Simulation summary

Crystal  System  Functional  Remark  Thermodynamically stable charge state for all Fermi levels in the gap of amorphous In₃GaZn₂O₈ [e]
C_O + H near the interface of amorphous HfO₂ on amorphous In₃GaZn₂O₈  z = 0.5 Å into amorphous In₃GaZn₂O₈, with z = 0 at interface 1  r2SCAN  one site in one model; shallow levels aren't counted; the passivant doesn't stay bonded at the defect; the defect moves or rebonds away from this site  7